Computed values

Within HSE06 on r2SCAN geometries, an O atom (bonded to 3 Ga; 3.04 Å from the defect) at an O vacancy holding one H (charge -1; as H on metal; the missing O was bonded to 2 In and 1 Ga; nearest metals In at 1.6 Å, In at 2.0 Å, In at 2.9 Å, In at 3.5 Å and Ga at 3.5 Å) in reduced-density amorphous InGaZnO4 (ρ = 5.24 g cm⁻³) (remark: such values missed their lab check; a learned potential made the glass; metals trap two of the electrons, and in HSE06 such forms are almost never as stable as charge +1) is found to have a quadrupole coupling C_Q of ¹⁷O of 5.89 MHz.